r2SCAN run on monoclinic Y2ScInN4 in Cm, No. 8, ε_biax = +1% in the (001) plane finished: εs = 64.7
PBE run on PbSnSe2 in R-3m finished: volume per atom = 28.8 Å^3/atom
r2SCAN run on trigonal PtMo2ReS8 in P3m1, No. 156 finished: density of states within about 0.4 eV of the Fermi energy = 0.374 states/eV per atom, spin polarization around the Fermi energy = 15.92 %, maximum local spin moment = 0.561 μB
PBE run on tetragonal Ba2ZrTiO6 in P4/mmm, No. 123, +3% (001) biaxial strain, out-of-plane dimension fixed finished: theoretical direct gap Eg,dir = 1.955 eV
r2SCAN run on trigonal NbSeTe in P-3m1, No. 164 finished: density of states within about 0.2 eV of the Fermi energy = 0.937 states/eV per atom
r2SCAN run on monoclinic In3AlSb2As2 in C2, No. 5, +1.6% (100) biaxial strain, out-of-plane dimension fixed finished: average distance from each atom to its closest neighbor = 2.624 Å, shortest In–neighbor distance in the first coordination shell = 2.683 Å, largest In–ligand distance in the first coordination shell = 2.861 Å
LDA run on trigonal Mg5HgTe6 in P3m1, No. 156 (remark: doubtful) finished: volume per atom = 32.4 Å^3/atom
PET-OMat-S (machine-learned potential) run on orthorhombic ordered W0.375Mo0.625 in Cmm2, No. 35, uniaxially strained by +2.4% along [100] finished: volume per atom = 16.1 Å^3/atom
MACE-MPA-0 (machine-learned potential) run on cubic Ni4TiSiO8 in F-43m, No. 216 finished: volume per atom = 10.1 Å^3/atom
PBEsol run on orthorhombic LaSb2 in Cmce, No. 64, ε_biax = -1.2% in the (001) plane finished: volume per atom = 29.2 Å^3/atom
RPBE run on Sr2LaRuO6 in R-3 (remark: not the ground state) finished: volume per atom = 15.5 Å^3/atom
PBE run on tetragonal Mg2PdZn in P4/mmm, No. 123, uniaxial strain ∥ [110]: -3%, transverse dimensions constant finished: density of states within about 0.2 eV of the Fermi energy = 0.297 states/eV per atom, uniaxial stress (+ tensile, − compressive) = -4.899 GPa